DFT results

## non-crystalline Ga-Zn oxide of metal composition Ga:Zn = 1:5, Zn atom (bonded to 4 O; 3.77 Å from the defect) at an O vacancy holding two H (charge +2; as one H on metal and a hydroxyl; the missing O was bonded to 4 Zn; nearest metals Zn at 1.9 Å, Zn at 1.9 Å, Zn at 2.3 Å, Zn at 2.9 Å and Zn at 3.1 Å)
HSE06 on r²SCAN geometries results
remark: such values missed their lab check; a learned potential made the glass; the sign means little, as η is near 1
C_Q (e²qQ/h) of ⁶⁷Zn: 18.6 MHz

## a-InGaZnO4 (cooling rate 3 K/ps), Zn atom (bonded to 4 O; 2.49 Å from the defect) at an O vacancy holding two H (charge +2; as one H on metal and a hydroxyl; the missing O was bonded to 2 In and 2 Zn; nearest metals In at 2.1 Å, In at 2.1 Å, Zn at 2.2 Å, Zn at 2.5 Å and Ga at 3.4 Å)
LAK on r²SCAN geometries results
remark: such values missed their lab check; a learned potential made the glass
C_Q (e²qQ/h) of ⁶⁷Zn: 49.6 MHz

## amorphous In-Zn oxide (In:Zn = 1:5), Zn atom (bonded to 3 O; 2.57 Å from the defect) at interstitial H (charge -1; as a hydroxyl; nearest metals Zn at 2.5 Å, Zn at 2.5 Å, Zn at 2.5 Å, Zn at 2.6 Å and Zn at 3.1 Å)
LAK on r²SCAN geometries results
remark: such values missed their lab check; a learned potential made the glass; it may ionize in a larger cell; metals trap two of the electrons, and in HSE06 such forms are almost never as stable as charge +1
C_Q (e²qQ/h) of ⁶⁷Zn: 11.4 MHz

## amorphous oxide with a metal composition of In:Ga:Zn = 1:2:1, Zn atom (bonded to 3 O; to 4 O without the defect; 3.84 Å from the defect) at an O vacancy (charge 0; the missing O was bonded to 1 In and 2 Ga; nearest metals Ga at 1.6 Å, Ga at 1.6 Å, In at 2.9 Å, Ga at 3.1 Å and Zn at 3.1 Å)
LAK on r²SCAN geometries results
remark: such values missed their lab check; a learned potential made the glass
C_Q (e²qQ/h) of ⁶⁷Zn: 51.6 MHz

## amorphous oxide with a metal composition of In:Ga:Zn = 1:3:6, Zn atom (bonded to 4 O; 2.75 Å from the defect) at an O vacancy (charge 0; the missing O was bonded to 1 In, 1 Ga and 2 Zn; nearest metals Zn at 1.6 Å, Zn at 1.7 Å, In at 2.2 Å, Ga at 2.4 Å and Zn at 2.8 Å)
HSE06 on r²SCAN geometries results
remark: such values missed their lab check; a learned potential made the glass
C_Q (e²qQ/h) of ⁶⁷Zn: 29.1 MHz

## amorphous oxide with a metal composition of In:Ga:Zn = 1:1:4, Zn atom (bonded to 4 O; 3.39 Å from the defect) at interstitial H (charge +1; as a hydroxyl; nearest metals Zn at 2.4 Å, Ga at 2.4 Å, Zn at 2.6 Å, In at 2.7 Å and Ga at 3.3 Å)
HSE06 on r²SCAN geometries results
remark: such values missed their lab check; a learned potential made the glass; includes a lasting rearrangement of the glass
C_Q (e²qQ/h) of ⁶⁷Zn: 34.1 MHz

## non-crystalline In-Zn oxide of metal composition In:Zn = 1:2, Zn atom (bonded to 4 O; 3.41 Å from the defect) at an O vacancy holding two H (charge 0; as two H on metals; the missing O was bonded to 1 In and 3 Zn; nearest metals Zn at 1.8 Å, In at 1.8 Å, Zn at 2.2 Å, Zn at 2.7 Å and In at 3.2 Å)
r²SCAN results
remark: such values missed their lab check; a learned potential made the glass
C_Q (e²qQ/h) of ⁶⁷Zn: 15.4 MHz
quadrupolar asymmetry parameter ηQ: 0.44

## amorphous Ga-Zn oxide (Ga:Zn = 1:2), Zn atom (neighbours O at 1.90, 1.95, 2.01 and 2.11 Å; nearest metal Zn at 3.18 Å; 3.47 Å from the defect) at interstitial H (charge +1; as a hydroxyl; nearest metals Ga at 2.5 Å, Zn at 2.5 Å, Zn at 2.8 Å, Ga at 3.0 Å and Zn at 3.3 Å)
r²SCAN results
remark: such values missed their lab check; a learned potential made the glass; includes a lasting rearrangement of the glass
C_Q (e²qQ/h) of ⁶⁷Zn: -21.5 MHz
quadrupolar asymmetry parameter ηQ: 0.66

## amorphous In-Ga-Zn oxide (In:Ga:Zn = 2:1:3), Zn atom (bonded to 4 O; 3.55 Å from the defect) at an O vacancy (charge +2; the missing O was bonded to 2 Ga and 2 Zn; nearest metals Ga at 1.9 Å, Zn at 2.4 Å, Ga at 2.4 Å, Zn at 2.5 Å and Zn at 3.6 Å)
HSE06 on r²SCAN geometries results
remark: such values missed their lab check; a learned potential made the glass; includes a lasting rearrangement of the glass; the sign means little, as η is near 1
C_Q (e²qQ/h) of ⁶⁷Zn: -24.9 MHz

## non-crystalline Ga-Zn oxide of metal composition Ga:Zn = 2:1, Zn atom (bonded to 4 O; 2.14 Å from the defect) at an O vacancy (charge 0; the missing O was bonded to 2 Ga and 1 Zn; nearest metals Ga at 1.4 Å, Ga at 1.7 Å, Zn at 2.1 Å, Ga at 3.5 Å and Ga at 3.8 Å)
HSE06 on r²SCAN geometries results
remark: such values missed their lab check; a learned potential made the glass
C_Q (e²qQ/h) of ⁶⁷Zn: 33.8 MHz

## non-crystalline Ga-Zn oxide of metal composition Ga:Zn = 1:1, Zn atom (bonded to 5 O; 3.70 Å from the defect) at an O vacancy with one H 2.2 Å away (charge -1; as H on metal; the missing O was bonded to 1 Ga and 3 Zn; the metals nearest to the vacant site are Ga at 1.5 Å, Zn at 1.7 Å, Zn at 1.8 Å, Zn at 2.0 Å and Ga at 3.3 Å)
HSE06 on r²SCAN geometries results
remark: such values missed their lab check; a learned potential made the glass; metals trap two of the electrons
C_Q (e²qQ/h) of ⁶⁷Zn: -18.6 MHz

## non-crystalline Ga-Zn oxide of metal composition Ga:Zn = 5:1, Zn atom (bonded to 4 O at 1.90 to 2.09 Å), defect-free, quenched sample 6
r²SCAN results
remark: such values missed their lab check; a learned potential made the glass
C_Q (e²qQ/h) of ⁶⁷Zn: 18.9 MHz
quadrupolar asymmetry parameter ηQ: 0.70

## amorphous In-Zn oxide (In:Zn = 1:1), Zn atom (bonded to 4 O; to 5 O without the defect; 2.54 Å from the defect) at an O vacancy (charge +2; the missing O was bonded to 2 In and 2 Zn; nearest metals Zn at 2.1 Å, In at 2.3 Å, Zn at 2.5 Å, In at 3.0 Å and In at 3.6 Å)
HSE06 on r²SCAN geometries results
remark: such values missed their lab check; a learned potential made the glass; includes a lasting rearrangement of the glass
C_Q (e²qQ/h) of ⁶⁷Zn: 18.8 MHz

## amorphous In-Zn oxide (In:Zn = 2:1), Zn atom (bonded to 5 O at 1.97 to 2.24 Å), defect-free, quenched sample 7
r²SCAN results
remark: such values missed their lab check; a learned potential made the glass
C_Q (e²qQ/h) of ⁶⁷Zn: -8.7 MHz
quadrupolar asymmetry parameter ηQ: 0.14

## amorphous oxide with a metal composition of In:Ga:Zn = 3:1:1, Zn atom (bonded to 5 O; 2.06 Å from the defect) at an O vacancy with one H 4.0 Å away (charge -1; as H on metal; the missing O was bonded to 2 In and 2 Zn; the metals nearest to the vacant site are Ga at 1.6 Å, In at 1.6 Å, Zn at 2.1 Å, Ga at 3.2 Å and Zn at 3.4 Å)
HSE06 on r²SCAN geometries results
remark: such values missed their lab check; a learned potential made the glass; it may ionize in a larger cell; metals trap two of the electrons, and in HSE06 such forms are almost never as stable as charge +1
C_Q (e²qQ/h) of ⁶⁷Zn: -37.2 MHz

## amorphous In-Ga-Zn oxide (In:Ga:Zn = 1:1:2), Zn atom (bonded to 4 O; 3.19 Å from the defect) at interstitial H (charge -1; as H on metal; nearest metals Ga at 1.7 Å, In at 1.9 Å, Zn at 2.8 Å, Zn at 2.9 Å and Zn at 3.2 Å)
HSE06 on r²SCAN geometries results
remark: such values missed their lab check; a learned potential made the glass; usually not the lowest form at this charge
C_Q (e²qQ/h) of ⁶⁷Zn: -31.2 MHz

## non-crystalline In-Zn oxide of metal composition In:Zn = 1:3, Zn atom (bonded to 4 O; 3.11 Å from the defect) at interstitial H (charge +1; as a hydroxyl; nearest metals Zn at 2.4 Å, Zn at 2.4 Å, Zn at 2.6 Å, In at 2.6 Å and In at 2.9 Å)
r²SCAN results
remark: such values missed their lab check; a learned potential made the glass
C_Q (e²qQ/h) of ⁶⁷Zn: 12.6 MHz
quadrupolar asymmetry parameter ηQ: 0.50

## amorphous oxide with a metal composition of In:Ga:Zn = 5:1:3, Zn atom (bonded to 4 O; 3.93 Å from the defect) at an O vacancy (charge 0; the missing O was bonded to 1 In, 1 Ga and 1 Zn; nearest metals Ga at 1.4 Å, Zn at 1.6 Å, In at 2.1 Å, Zn at 3.3 Å and Zn at 3.4 Å)
LAK on r²SCAN geometries results
remark: such values missed their lab check; a learned potential made the glass
C_Q (e²qQ/h) of ⁶⁷Zn: -22.5 MHz

## amorphous In-Ga-Zn oxide (In:Ga:Zn = 5:1:6), Zn atom (bonded to 4 O; 3.24 Å from the defect) at an O vacancy (charge +2; the missing O was bonded to 2 In and 2 Zn; nearest metals Zn at 2.1 Å, In at 2.2 Å, In at 2.3 Å, Zn at 2.4 Å and Zn at 3.2 Å)
r²SCAN results
remark: such values missed their lab check; a learned potential made the glass
C_Q (e²qQ/h) of ⁶⁷Zn: 18.3 MHz
quadrupolar asymmetry parameter ηQ: 0.27